Computed values

LiYbAs (space group Pnma) by DFT-r2SCAN → second-order elastic constant C11 107 GPa, second-order elastic constant C12 27.6 GPa, second-order elastic constant C13 16.9 GPa, second-order elastic constant C22 115 GPa, second-order elastic constant C23 43.4 GPa, second-order elastic constant C33 56.1 GPa
YPd2B (space group P6222) by DFT-r2SCAN → heat of formation -0.75 eV atom⁻¹